According to PW91, β-carborundum (ε_biax = +0.5% in the (001) plane) has a strain energy of 0.583 meV/atom and an average in-plane stress (tensile positive) of 2.095 GPa.